Simulation summary

compound  symmetry  method  calculated band gap [eV]
PbCa2GeTe4  #65  G0W0 with spin-orbit coupling  0.66